{"compound": "CsRbK2ZnSb2", "space_group": "R3m", "system": "constrained to the CsRbK2ZnAs2 lattice", "method": "HSE06", "theoretical Eg [eV]": 1.59}
{"compound": "CsAlSeS", "space_group": "Ama2", "system": "+0.5% strain applied along the [001] axis", "method": "MS2", "theoretical Eg [eV]": 3.60}